First-principles data

Within DFT-HSE06, CdSnO2 in P4mm, tetragonal (under 2 GPa) is found to have a calculated band-gap energy of 0.9 eV.

Within PW91, Co5Ru3 in P-6m2, hexagonal is found to have a net magnetization of 1.0 μB/atom.